DFT results

Crystal & System & Theory & Remark & Result \\
\hline
monolayer GeS in the SnS structure & strained by +2% along armchair and clamped along zigzag, atoms relaxed from a polar structure & PBEsol with spin-orbit coupling & not checked against measurements & valence band maximum relative to the vacuum above (at 0.75 of the way from Γ to X) -4.739 eV; conduction band edge at a fraction 0.80 of the path from Γ to Y with respect to the vacuum level above the slab -3.428 eV \\
single-layer MoSe₂ encapsulated by one WSe₂ layer on each side in an AbA BaB AbA sequence & sites labeled bottom to top, uppercase for anions and lowercase for cations, strained to the same lattice parameter & rev-vdW-DF2 with spin-orbit coupling & not checked against measurements & energy of the valence band top at K measured from the vacuum level above -5.082 eV; layer 1 contribution to the VBM (layers counted from the bottom) 48 %; layer 2 contribution to the VBM (layers counted from the bottom) 3 %; layer 3 contribution to the VBM (layers counted from the bottom) 48 %; conduction band edge at a fraction 0.53 of the path from Γ to K with respect to the vacuum level above the slab -4.160 eV; layer-projected weight of the conduction band minimum (CBM) on layer 1 from the bottom 21 % \\
monolayer WS₂ on bilayer MoS₂ with the bottom-to-top stacking sequence AbA CaC AcA & sites labeled bottom to top, uppercase for anions and lowercase for cations, strained to the same lattice parameter & rev-vdW-DF2 & not checked against measurements & E_VBM − E_vac (top side) -5.526 eV; E_CBM − E_vac (top side) -4.432 eV \\
bilayer 3R-WSe₂ with stacking sequence AbA-BcB from bottom to top & biaxial strain ε = -4%, site order: bottom to top, uppercase = anion & rev-vdW-DF2 with spin-orbit coupling & not checked against measurements & energy of the valence band top at K measured from the vacuum level above -4.980 eV; layer 1 contribution to the VBM (layers counted from the bottom) 1 %; layer 2 contribution to the VBM (layers counted from the bottom) 99 %; conduction band edge at a fraction 0.56 of the path from Γ to K with respect to the vacuum level above the slab -4.090 eV; layer-projected weight of the conduction band minimum (CBM) on layer 1 from the bottom 56 %; layer-projected weight of the conduction band minimum (CBM) on layer 2 from the bottom 44 % \\
4-layer MoS₂ with AbA BcB CaC AcA stacking & registry given bottom first, anions in caps & HSE06 on r2SCAN+rVV10 geometries & not checked against measurements & VBM at Γ relative to the vacuum level above -5.805 eV; layer 1 contribution to the VBM (layers counted from the bottom) 7 %; layer 2 contribution to the VBM (layers counted from the bottom) 35 %; layer 3 contribution to the VBM (layers counted from the bottom) 46 %; layer 4 contribution to the VBM (layers counted from the bottom) 12 %; CBM energy at the K point referenced to the top-surface vacuum level -4.313 eV \\
parallel bilayer of GaSe-type AlS on H-MoTe2 in AbA CaaC stacking & sites labeled bottom to top, uppercase for anions and lowercase for cations, strained to the same lattice parameter & rev-vdW-DF2 with spin-orbit coupling & not checked against measurements & energy of the valence band top at K measured from the vacuum level above -4.939 eV; layer 1 contribution to the VBM (layers counted from the bottom) 100 %; layer 2 contribution to the VBM (layers counted from the bottom) 0.00 %; CBM energy at the K point referenced to the top-surface vacuum level -4.303 eV; layer-projected weight of the conduction band minimum (CBM) on layer 1 from the bottom 3 %; layer-projected weight of the conduction band minimum (CBM) on layer 2 from the bottom 97 % \\
an NbOI2-type monolayer of NbOBr2 & at +2% biaxial strain, relaxed from a polar start & PBEsol with spin-orbit coupling & not checked against measurements & valence band maximum relative to the vacuum above (at X) -5.572 eV; CBM energy at the Y point referenced to the top-surface vacuum level -4.683 eV \\
double-layer α-In₂Se₃ with an AbBcA lower layer (4-fold side down) and a BaCcB upper layer (4-fold side up) & registry given bottom first, anions in caps & optB86b-vdW & not checked against measurements; a layer's own planes slip at some shifts, so it may keep its form only by symmetry & E_VBM − E_vac (top side) -5.195 eV; E_CBM − E_vac (top side) -4.666 eV \\
a 3-layer stack of InSe in AbbA BccB CbbC stacking & sites lettered from the bottom, anions in capitals & HSE06 on r2SCAN+rVV10 geometries & not checked against measurements & E_VBM − E_vac(top) at 0.13 of the way from Γ to M -6.020 eV; layer 1 contribution to the VBM (layers counted from the bottom) 27 %; layer 2 contribution to the VBM (layers counted from the bottom) 48 %; layer 3 contribution to the VBM (layers counted from the bottom) 24 %; zone-center conduction-band minimum (CBM) measured from the upper-surface vacuum level -4.376 eV; layer-projected weight of the conduction band minimum (CBM) on layer 1 from the bottom 29 % \\
3-layer stack of GaSe in AbbA BccB AbbA stacking & registry given bottom first, anions in caps & r2SCAN+rVV10 & not checked against measurements & highest valence-band energy minus the top-side vacuum energy, at 0.11 of the way from the Γ point to the K point -5.565 eV; layer 1 contribution to the VBM (layers counted from the bottom) 25 %; layer 2 contribution to the VBM (layers counted from the bottom) 51 %; layer 3 contribution to the VBM (layers counted from the bottom) 25 %; zone-center conduction-band minimum (CBM) measured from the upper-surface vacuum level -3.742 eV; layer-projected weight of the conduction band minimum (CBM) on layer 1 from the bottom 29 % \\
stack of two identically oriented MoSi₂N₄ monolayers in the AbBcBbA BcCaCcB arrangement & registry given bottom first, anions in caps & r2SCAN+rVV10 & not checked against measurements & VBM at Γ relative to the vacuum level above -5.327 eV; layer 1 contribution to the VBM (layers counted from the bottom) 91 %; layer 2 contribution to the VBM (layers counted from the bottom) 9 %; CBM energy at the K point referenced to the top-surface vacuum level -3.559 eV; layer-projected weight of the conduction band minimum (CBM) on layer 1 from the bottom 0.00 %; layer-projected weight of the conduction band minimum (CBM) on layer 2 from the bottom 100 % \\
1L-ZrSe₂ on polar 1L-In₂S₃ (α-In₂Se₃ type) & commensurate 1×1 on 1×1 cell with the polar layer strained, its dipole moment away from ZrSe₂, contact on its octahedrally coordinated side & rev-vdW-DF2 with spin-orbit coupling & not checked against measurements; rough, as the gap is nearly or fully closed & VBM at Γ relative to the vacuum level above -5.600 eV; layer 1 contribution to the VBM (layers counted from the bottom) 0.00 %; layer 2 contribution to the VBM (layers counted from the bottom) 100 %; zone-center conduction-band minimum (CBM) measured from the upper-surface vacuum level -5.594 eV; layer-projected weight of the conduction band minimum (CBM) on layer 1 from the bottom 90 %; layer-projected weight of the conduction band minimum (CBM) on layer 2 from the bottom 10 % \\
monolayer H-MoSTe (S-Mo-Te from bottom to top) on monolayer MoSe₂ with AbA CaC stacking & sites labeled bottom to top, uppercase for anions and lowercase for cations, strained to the same lattice parameter & r2SCAN+rVV10 & not checked against measurements & VBM at Γ relative to the vacuum level above -3.842 eV; layer 1 contribution to the VBM (layers counted from the bottom) 61 %; layer 2 contribution to the VBM (layers counted from the bottom) 39 %; conduction band edge at a fraction 0.56 of the path from Γ to K with respect to the vacuum level above the slab -3.336 eV; layer-projected weight of the conduction band minimum (CBM) on layer 1 from the bottom 2 %; layer-projected weight of the conduction band minimum (CBM) on layer 2 from the bottom 98 % \\
ML MoS₂ atop polar ML α-In₂Se₃ & √7×√7 on 2×2 cells, rotated by 19°, the polar layer strained to fit, the polar layer's dipole away from MoS2, which lies on its sixfold side & optB86b-vdW & not checked against measurements & E_VBM − E_vac (top side) -6.117 eV; E_CBM − E_vac (top side) -5.705 eV \\
monolayer H-WTe2 on a polar monolayer of α-In2Se3 & 2×2 on √3×√3 cells, rotated by 30°, the polar layer strained to fit, the polar layer's dipole away from H-WTe2, which lies on its sixfold side & rev-vdW-DF2 & not checked against measurements; rough, as the gap is nearly or fully closed & E_VBM − E_vac (top side) -4.920 eV; E_CBM − E_vac (top side) -5.082 eV \\
a bilayer of α-In2Se3-type In2S3 (fourfold side down) in AbBcA BcCaB stacking & sites lettered from the bottom, anions in capitals & r2SCAN+rVV10 & not checked against measurements; rough, as the gap is nearly or fully closed; a layer's own planes slip at some shifts, so it may keep its form only by symmetry & E_VBM − E_vac(top) at 0.25 of the way from Γ to M -7.409 eV; layer 1 contribution to the VBM (layers counted from the bottom) 0.00 %; layer 2 contribution to the VBM (layers counted from the bottom) 100 %; zone-center conduction-band minimum (CBM) measured from the upper-surface vacuum level -7.301 eV; layer-projected weight of the conduction band minimum (CBM) on layer 1 from the bottom 96 %; layer-projected weight of the conduction band minimum (CBM) on layer 2 from the bottom 4 % \\
stack of α-In2Se3-type Ga2Se3 (fourfold side up), α-In2Se3-type Ga2Se3 (fourfold side down) and α-In2Se3-type Ga2Se3 (fourfold side down) (bottom to top) in AcBbA BcCaB CaAbC stacking & registry given bottom first, anions in caps & optB86b-vdW & not checked against measurements; rough, as the gap is nearly or fully closed & E_VBM − E_vac (top side) -6.141 eV; E_CBM − E_vac (top side) -6.156 eV \\
bilayer 3R-MoSe₂ with stacking sequence AbA-BcB from bottom to top & compressed along the stacking direction at 8 GPa, stacking written bottom first, anions in caps & rev-vdW-DF2 & not checked against measurements & E_VBM − E_vac (top side) -4.898 eV; E_CBM − E_vac (top side) -4.236 eV \\
monolayer SnSe in the SnS structure & under -1% biaxial strain, relaxed from a polar initial structure & LDA & not checked against measurements; it has no polar well & E_VBM − E_vac (top side) -4.167 eV; E_CBM − E_vac (top side) -3.615 eV \\
a parallel bilayer of HfS2 on ZrS2 in AbC AbC stacking & sites lettered from the bottom, anions in capitals, strained to a common lattice & optB86b-vdW & not checked against measurements & E_VBM − E_vac (top side) -6.474 eV; E_CBM − E_vac (top side) -5.461 eV \\
bilayer of WSSe (Se-W-S from the bottom) on MoSSe (Se-Mo-S from the bottom) in AbA CbC stacking & sites labeled bottom to top, uppercase for anions and lowercase for cations, strained to the same lattice parameter & optB86b-vdW & not checked against measurements & E_VBM − E_vac (top side) -5.940 eV; E_CBM − E_vac (top side) -5.136 eV \\
a 5-layer stack of WS2 in AbA BcB CbC BcB CbC stacking & sites lettered from the bottom, anions in capitals & r2SCAN+rVV10 & not checked against measurements & VBM at Γ relative to the vacuum level above -5.335 eV; layer 1 contribution to the VBM (layers counted from the bottom) 5 %; layer 2 contribution to the VBM (layers counted from the bottom) 26 %; layer 3 contribution to the VBM (layers counted from the bottom) 38 %; layer 4 contribution to the VBM (layers counted from the bottom) 26 %; layer 5 contribution to the VBM (layers counted from the bottom) 6 % \\
an NbOI2-type monolayer of NbOCl2 & at +1% biaxial strain, relaxed from a polar start & LDA & not checked against measurements & E_VBM − E_vac (top side) -6.118 eV; E_CBM − E_vac (top side) -5.390 eV \\
antiparallel-stacked HfS₂ bilayer in the AbC AcB configuration & compressed along the stacking direction at 2 GPa, stacking written bottom first, anions in caps & HSE06 on r2SCAN+rVV10 geometries & not checked against measurements & VBM at Γ relative to the vacuum level above -6.971 eV; layer 1 contribution to the VBM (layers counted from the bottom) 57 %; layer 2 contribution to the VBM (layers counted from the bottom) 42 %; conduction band minimum at M relative to the top vacuum level -4.941 eV; layer-projected weight of the conduction band minimum (CBM) on layer 1 from the bottom 42 %; layer-projected weight of the conduction band minimum (CBM) on layer 2 from the bottom 58 % \\
4-layer stack of BN in Ab Ca Bc Cb stacking & registry given bottom first, anions in caps & optB86b-vdW & not checked against measurements & E_VBM − E_vac (top side) -6.008 eV; E_CBM − E_vac (top side) -1.823 eV \\
3-layer stack of GaS in AbbA CaaC AccA stacking & registry given bottom first, anions in caps & rev-vdW-DF2 & not checked against measurements & E_VBM − E_vac (top side) -5.996 eV; E_CBM − E_vac (top side) -4.139 eV \\
WSSe/WSe₂ heterobilayer with AbA BaB stacking (WSSe on top, S-W-Se from bottom to top) & sites labeled bottom to top, uppercase for anions and lowercase for cations, strained to the same lattice parameter & rev-vdW-DF2 with spin-orbit coupling & not checked against measurements & energy of the valence band top at K measured from the vacuum level above -4.429 eV; layer 1 contribution to the VBM (layers counted from the bottom) 99 %; layer 2 contribution to the VBM (layers counted from the bottom) 1 %; CBM energy at the K point referenced to the top-surface vacuum level -3.738 eV; layer-projected weight of the conduction band minimum (CBM) on layer 1 from the bottom 0.00 %; layer-projected weight of the conduction band minimum (CBM) on layer 2 from the bottom 100 % \\
an antiparallel bilayer of PtSe2 on ZrS2 in AbC BaC stacking & sites lettered from the bottom, anions in capitals, strained to a common lattice & optB86b-vdW & not checked against measurements & E_VBM − E_vac (top side) -5.768 eV; E_CBM − E_vac (top side) -5.506 eV \\
a parallel bilayer of H-MoTe2 in AbA BcB stacking & at +4% biaxial strain, sites lettered from the bottom, anions in capitals & rev-vdW-DF2 with spin-orbit coupling & not checked against measurements & VBM at Γ relative to the vacuum level above -4.812 eV; layer 1 contribution to the VBM (layers counted from the bottom) 46 %; layer 2 contribution to the VBM (layers counted from the bottom) 54 %; CBM energy at the K point referenced to the top-surface vacuum level -4.491 eV; layer-projected weight of the conduction band minimum (CBM) on layer 1 from the bottom 100 %; layer-projected weight of the conduction band minimum (CBM) on layer 2 from the bottom 0.00 % \\
parallel bilayer of ZrS2 on H-MoTe2 in AbA CaB stacking & sites labeled bottom to top, uppercase for anions and lowercase for cations, strained to the same lattice parameter & LDA & not checked against measurements; rough, as the gap is nearly or fully closed & E_VBM − E_vac (top side) -5.616 eV; E_CBM − E_vac (top side) -5.714 eV \\
single-layer WS₂ stacked on polar single-layer CuGaP₂Se₆ & 2×2 WS₂ on the Cu-free side of a 1×1 polar layer, the latter strained to match with its dipole pointing away from the interface & rev-vdW-DF2 with spin-orbit coupling & not checked against measurements & valence band maximum relative to the vacuum above (at K in the supercell's folded zone) -5.736 eV; layer 1 contribution to the VBM (layers counted from the bottom) 0.00 %; layer 2 contribution to the VBM (layers counted from the bottom) 100 %; conduction band minimum at the supercell Γ point relative to the vacuum level above -5.007 eV; layer-projected weight of the conduction band minimum (CBM) on layer 1 from the bottom 95 %; layer-projected weight of the conduction band minimum (CBM) on layer 2 from the bottom 5 % \\
monolayer GeSe in the SnS structure & under -1% biaxial strain, relaxed from a polar initial structure & PBEsol & not checked against measurements & E_VBM − E_vac (top side) -4.136 eV; E_CBM − E_vac (top side) -3.444 eV \\